Calculated properties

When an Al atom (bonded to 3 Cl, and to 2 O of the surface) of intact adsorbed AlCl3 on bare amorphous Al2O3 (coverage 0.90 per nm²) is calculated with r²SCAN ΔSCF on r²SCAN+rVV10 geometries (remark: not checked against measurements; one small patch, and a learned potential made the glass; partly dissociated, with a bond stretched by over 18%; a bond of the surface opens), the XPS chemical shift of Al 2p3/2 vs. Al bonded to 3 Cl in AlCl3(g) is -1.47 eV, the initial-state component of the Al 2p3/2 binding energy shift with respect to Al coordinated by 3 Cl atoms in gaseous AlCl3 is -0.50 eV and the final-state relaxation contribution to the Al 2p3/2 chemical shift from aluminum bonded to 3 chlorine atoms in the free AlCl3 molecule is -0.97 eV.
When a surface Al atom (bonded to F and 3 N; 1.7 Å below the adsorbate-free surface's top heavy atom; one of 3 alike) beside intact adsorbed ZnEt2 on F-covered AlN(0001) (3 F per 4 topmost Al) (adsorbed at a surface density of 1.00 × 10¹⁴ per cm²) is calculated with HSE06 ΔSCF on r²SCAN+rVV10 geometries (remark: its lab check passed, but had no case like this; the slab has an unscreened polarization field; the slab's own field lowers the top's lines by roughly 0.55 eV against the substrate's; at best metastable, as a reacted form is lower; a bond of the surface opens), the Al 2p3/2 CLS relative to the substrate component is -0.34 eV.